Calculated properties

According to SCAN, ordered W0.25Mo0.75Se0.5Te1.5 in P3m1 has a theoretical band gap Eg of 0.7 eV.
According to GFN1-xTB (tight binding), ordered Si0.5Ge0.5 in P-6m2 (-1% biaxial strain in the (10-10) plane) has an E_strained − E_unstrained of 2.238 meV per atom and a mean in-plane stress σ∥ (positive = tensile) of -1.546 GPa.
At the SCAN level, fluorite-type cobalt disilicide (remark: without LO-TO splitting) shows a highest optical phonon frequency at Γ of 349 1/cm.
According to Stillinger-Weber (force field), ordered Cd0.5Hg0.5Se0.5Te0.5 in P3m1 has a G_Hill of 19.84 GPa, an isotropic Young's modulus in the Voigt–Reuss–Hill (VRH) scheme of 52.17 GPa, a C11 of 74.70 GPa, a C12 of 34.51 GPa, a C13 of 31.24 GPa and a C33 of 78.87 GPa.
According to PBE, In2GaAlO6 in R3 (-1.2% uniaxial strain along [1-100]) (remark: doubtful) has a reciprocal of the direction-averaged inverse hole effective mass of 1.658 mₑ.
According to SCAN, Pt2Al3 in P-3m1 has a volume per atom of 16 A^3/atom.
At the PBEsol level, ordered CdS0.5Se0.5 in R-3m shows a heat of formation of -0.5 eV atom⁻¹.
According to r2SCAN, Ga4Sb3N in P-43m has a volume per atom of 24 A^3/atom.
According to PBE, ZrGe3O8 in C222 (-2% biaxial strain in the (100) plane) has a volume per atom of 12 A^3/atom.
At the LDA level, Ge3Sn2C3 in P3m1 (at 4 GPa) shows a density of states N(E) averaged over approximately EF ± 0.2 eV of 0.308 states/eV per atom.
At the rev-vdW-DF2 level, MoSn2Te6 in C2/m shows a mean distance d_avg of the 3 nearest atoms from the Te site of 2.938 Å.
According to r2SCAN+rVV10, ordered CdSe0.5Te0.5 in P4/nmm (started as P4/nmm) has a unit cell dimension a of 4.157 Å, a cell length c of 11.74 Å, a ρ_calc of 7.060 g/cm3, a ⟨dNN⟩ of 2.820 Å and a minimum distance from Cd to any other atom of 2.757 Å.